Calculated properties

According to r²SCAN+SOC, trigonal ordered Ga0.5Al0.5Bi (P3m1, trigonal) has a cell volume per atom of 32.3 Å^3/atom.